crystal  case  functional  remark  result
initially bare GaAs(110), after adsorbing 4.4 Cl per nm²  reaction Cl(g) → Cl(surface), 1.35 nm² cell  HSE06//r²SCAN+rVV10  r2SCAN+rVV10 missed its lab check on metals; a rebuilt layer, which a real surface needn't reach  mean reaction energy (from zero up to this coverage) -3.01 eV
4H-SiC  In-for-Si substitution, 4H polytype, charge 0, spin 1/2, on the hexagonal site of Si, about C1 symmetry, nucleus: Si with 4 C at 1.85 to 1.89 Å, 1.85 Å from the atom with the most spin  DFT-HSE06  the isotropic part lacks core polarization  isotropic ²⁹Si hyperfine coupling a 19.6 MHz; axial ²⁹Si hyperfine coupling b (A∥ = a + 2b) 0.24 MHz